Q: What does DFT-HSE06 give for NaLiNb2O6 (space group R3) (remark: doubtful: it includes the strain energy of another functional's geometry)?
A: The ΔH_mix relative to LiNbO3 (R-3) and NaNbO3 (R-3) is 9.250 meV/atom.